Computed values

| compound | space group | case | functional | remark | result |
|---|---|---|---|---|---|
| β-Si3N4 | P63/m | Si on N's site next to Si on N's site, charge -1, spin 1/2, on the N site with 3 Si at a mean 1.73 Å and the N site with 3 Si at a mean 1.73 Å, about C1 symmetry, nucleus: N with 3 Si at 1.69 to 1.77 Å, 1.77 Å from the atom with the most spin | r²SCAN on HSE06 geometries | this charge is never the stable one; in a test radical the isotropic part was over 25% off the all-electron value | a_iso(¹⁴N) 42.1 MHz; nitrogen-14 anisotropic hyperfine parameter (A∥ − a)/2 5.55 MHz |
| wurtzite AlN | P63mc, #186 | vacancy on the Al sublattice neighboring Hf at the Al position (V(Al)–Hf(Al)), charge +1, spin 3/2, about Cs symmetry, nucleus: N with 3 Al at 1.89 to 1.94 Å, 3.54 Å from the atom with the most spin | HSE06 | the ground state is unsure | a_iso(¹⁴N) 9.69 MHz; nitrogen-14 anisotropic hyperfine parameter (A∥ − a)/2 12.2 MHz; ¹⁴N nuclear quadrupole coupling constant 5.21 MHz; quadrupolar asymmetry parameter η_Q 0.09; Voronoi spin population of the atom 0.812 electrons; spin-up minus spin-down s occupation in the atom's PAW sphere 0.020 electrons |
| wurtzite GaN | P63mc | In on Ga's site next to interstitial F, charge 0, spin 1/2, about C1 symmetry, nucleus: N with 3 Ga at 1.90 to 1.99 Å and 1 F at 2.19 Å, with the most spin | HSE06 | this charge is never the stable one | a_iso(¹⁴N) 32.9 MHz; nitrogen-14 anisotropic hyperfine parameter (A∥ − a)/2 39.9 MHz; ¹⁴N nuclear quadrupole coupling constant 4.19 MHz; quadrupolar asymmetry parameter η_Q 0.21; Voronoi spin population of the atom 0.843 electrons; spin-up minus spin-down s occupation in the atom's PAW sphere 0.022 electrons |
| h-BN | - | vacancy on the B sublattice neighboring O at the N position (V(B)–O(N)), at the measured lattice, charge -1, spin 1/2, about C2v symmetry, nucleus: N with 3 B at 1.43 to 1.47 Å, 2.47 Å from the atom with the most spin, mean of 2 alike | PBEsol on HSE06 geometries | - | a_iso(¹⁴N) 7.60 MHz; nitrogen-14 anisotropic hyperfine parameter (A∥ − a)/2 1.31 MHz; ¹⁴N nuclear quadrupole coupling constant -0.14 MHz; Voronoi spin population of the atom 0.021 electrons |
| tetragonal rutile SnO2 | - | N at the O position neighboring N at the O position (N(O)–N(O)), charge +2, spin 1, about C1 symmetry, nucleus: N with 1 N at 1.28 Å and 2 Sn at 2.12 to 2.34 Å, part of the defect and with the most spin | PBEsol on HSE06 geometries | - | a_iso(¹⁴N) 11.6 MHz; nitrogen-14 anisotropic hyperfine parameter (A∥ − a)/2 -10.5 MHz; Voronoi spin population of the atom 0.800 electrons |
| Si2N2O | Cmc21 | Mn on Si's site, charge -1, spin 2, about C1 symmetry, nucleus: N with 2 Si at 1.67 Å and 1 Mn at 1.96 Å, 1.96 Å from the atom with the most spin | HSE06 | - | a_iso(¹⁴N) 3.66 MHz; nitrogen-14 anisotropic hyperfine parameter (A∥ − a)/2 0.54 MHz; ¹⁴N nuclear quadrupole coupling constant -1.45 MHz; quadrupolar asymmetry parameter η_Q 0.52; Voronoi spin population of the atom 0.074 electrons; spin-up minus spin-down s occupation in the atom's PAW sphere 0.005 electrons |
| argutite (GeO2) | - | N at the O position neighboring Al at the Ge position (N(O)–Al(Ge)), charge +1, spin 1/2, about C1 symmetry, nucleus: N with 1 O at 1.42 Å, 1 Al at 1.89 Å and 1 Ge at 1.94 Å, part of the defect and with the most spin | r²SCAN on HSE06 geometries | this charge is never the stable one; in a test radical the isotropic part was over 25% off the all-electron value | a_iso(¹⁴N) 63.7 MHz; nitrogen-14 anisotropic hyperfine parameter (A∥ − a)/2 42.3 MHz |
| Mg1 O1 | Fm-3m, #225 | Ti at the Mg position neighboring N at the O position (Ti(Mg)–N(O)), charge +2, spin 1/2, about C2v symmetry, nucleus: N with 1 Ti at 2.00 Å and 5 Mg at 2.18 to 2.25 Å, part of the defect and with the most spin | PBEsol on HSE06 geometries | - | a_iso(¹⁴N) 10.4 MHz; nitrogen-14 anisotropic hyperfine parameter (A∥ − a)/2 26.4 MHz; ¹⁴N nuclear quadrupole coupling constant 4.86 MHz; Voronoi spin population of the atom 0.591 electrons |